Q: What does r2SCAN meta-GGA give for interstitial Li in zinc-blende InAs (space group F-43m) (charge +1) (remark: the host's gap nearly or wholly closes in this functional)?
A: The force constant k of the Li–As stretch (4 nearest As atoms) is 1.1 eV/Å² and the force constant k of the Li–In stretch (6 nearest In atoms) is 0.8 eV/Å².